{"formula": "Ba2MgAu", "sg": "R3m", "case": "Zn-on-Mg substitution (ZnMg), 1-in-7 replacement", "xc": "DFT (PBEsol)", "density of states within about 0.4 eV of the Fermi level [states/eV per atom]": 0.923}
{"formula": "MgRh2Pt", "sg": "P4/mmm", "case": "Ca-on-Mg substitution (CaMg), 1-in-8 replacement", "xc": "vdW-DF2", "density of states within about 0.4 eV of the Fermi level [states/eV per atom]": 0.841}
{"formula": "La2FeZnC", "sg": "P4/mmm", "xc": "DFT (LDA)", "density of states within about 0.4 eV of the Fermi level [states/eV per atom]": 0.727}
{"formula": "LuCuAs2", "sg": "P4/nmm", "case": "Au-on-Cu substitution (AuCu), 1-in-8 replacement", "xc": "vdW-DF-cx", "density of states within about 0.4 eV of the Fermi level [states/eV per atom]": 0.243}
{"formula": "TiMnGaC", "sg": "P-6m2", "case": "Si substituting for C, 1 in 8", "xc": "DFT (r2SCAN)", "density of states within about 0.4 eV of the Fermi level [states/eV per atom]": 0.496, "largest spin moment on one atom [μB]": 3.067}
{"formula": "TaW6Mo", "sg": "Cmmm", "case": "Pb substituting for Mo, 1 in 4", "xc": "hybrid DFT (HSE06)", "density of states within about 0.4 eV of the Fermi level [states/eV per atom]": 0.336}
{"formula": "ScFe4P2", "sg": "P42/mnm", "case": "Pt-on-Fe substitution (PtFe), 1-in-16 replacement", "xc": "hybrid DFT (HSE06)", "density of states within about 0.4 eV of the Fermi level [states/eV per atom]": 0.273, "spin polarisation near the Fermi level [%]": -42.87, "net spin moment of the cell [μB]": 41.15, "largest spin moment on one atom [μB]": 3.052}
{"formula": "PtTe2 (platinum ditelluride)", "sg": "P-3m1", "xc": "SG4", "remark": "doubtful: it relaxed to a cell whose proportions differ from the given one's by over 8%", "density of states within about 0.4 eV of the Fermi level [states/eV per atom]": 0.397}
{"formula": "tetragonal manganese mononitride", "case": "In-on-Mn substitution (InMn), 1-in-16 replacement", "xc": "DFT (PBEsol)", "density of states within about 0.4 eV of the Fermi level [states/eV per atom]": 0.506, "spin polarisation near the Fermi level [%]": -0.23, "net spin moment of the cell [μB]": 4.055, "largest spin moment on one atom [μB]": 2.867}
{"formula": "Nb6NiCu", "sg": "I4/mmm", "case": "neutral Cu vacancy (VCu), calculated in a cell of 32 atoms", "xc": "DFT (PBEsol)", "density of states within about 0.4 eV of the Fermi level [states/eV per atom]": 0.983}
{"formula": "LaPtAs", "sg": "P63/mmc", "xc": "HISS", "density of states within about 0.4 eV of the Fermi level [states/eV per atom]": 0.208}
{"formula": "face-centered cubic nickel", "case": "In at a substitutional site (InNi), 1-in-27 replacement", "xc": "DFT (r2SCAN)", "density of states within about 0.4 eV of the Fermi level [states/eV per atom]": 1.204, "spin polarisation near the Fermi level [%]": -71.41, "net spin moment of the cell [μB]": 16.19, "largest spin moment on one atom [μB]": 0.719}
{"formula": "Sn2Se3Te", "sg": "Cc", "xc": "DFT (LDA)", "density of states within about 0.4 eV of the Fermi level [states/eV per atom]": 0.431}
{"formula": "Sr3MgAl8", "sg": "R3m", "case": "neutral Mg vacancy (VMg), calculated in a cell of 48 atoms", "xc": "DFT (PBEsol)", "density of states within about 0.4 eV of the Fermi level [states/eV per atom]": 0.536}
{"formula": "HfCoNi4", "sg": "F-43m", "xc": "hybrid DFT (HSE06)", "density of states within about 0.4 eV of the Fermi level [states/eV per atom]": 0.370, "spin polarisation near the Fermi level [%]": -25.46, "largest spin moment on one atom [μB]": 1.898}
{"formula": "HfIrCu4", "sg": "F-43m", "case": "Nb-on-Hf substitution (NbHf), 1-in-4 replacement", "xc": "DFT (PBEsol)", "density of states within about 0.4 eV of the Fermi level [states/eV per atom]": 0.548}
{"formula": "RuNi5Al6", "sg": "Cmmm", "xc": "hybrid DFT (HSE06)", "density of states within about 0.4 eV of the Fermi level [states/eV per atom]": 0.315}
{"formula": "NbSe2", "sg": "P63/mmc", "xc": "r2SCAN+D3(BJ)-ATM", "density of states within about 0.4 eV of the Fermi level [states/eV per atom]": 0.605}
{"formula": "GdPd2SiGe", "sg": "Cmcm", "xc": "DFT (r2SCAN)", "density of states within about 0.4 eV of the Fermi level [states/eV per atom]": 0.476, "spin polarisation near the Fermi level [%]": -7.83, "shear modulus (Hill average) [GPa]": 50.30, "Young's modulus (Hill average) [GPa]": 133.5, "highest zone-centre vibration of the computed cell [cm⁻¹]": 357.2, "largest spin moment on one atom [μB]": 7.126}
{"formula": "Ni6InSn", "sg": "P-6m2", "xc": "optB86b-vdW", "density of states within about 0.4 eV of the Fermi level [states/eV per atom]": 1.097}
{"formula": "Ba2Zn3In2", "sg": "C2/m", "case": "neutral native Zn interstitial (Zn(i)), calculated in a cell of 28 atoms", "xc": "DFT (LDA)", "density of states within about 0.4 eV of the Fermi level [states/eV per atom]": 0.621}
{"formula": "Co2FeSi", "sg": "Fm-3m", "case": "Zr substituting for Co, 1 in 16", "xc": "hybrid DFT (HSE06)", "density of states within about 0.4 eV of the Fermi level [states/eV per atom]": 0.213, "spin polarisation near the Fermi level [%]": 26.34, "net spin moment of the cell [μB]": 43, "largest spin moment on one atom [μB]": 3.312}
{"formula": "Ag6InAl", "sg": "R-3", "case": "Pb-on-In substitution (PbIn), 1-in-4 replacement", "xc": "HISS", "density of states within about 0.4 eV of the Fermi level [states/eV per atom]": 0.234}
{"formula": "Sr3Mg3Ga8", "sg": "C2/m", "case": "Al-on-Ga substitution (AlGa) (5-fold site), 1-in-16 replacement", "xc": "hybrid DFT (HSE06)", "density of states within about 0.4 eV of the Fermi level [states/eV per atom]": 0.252}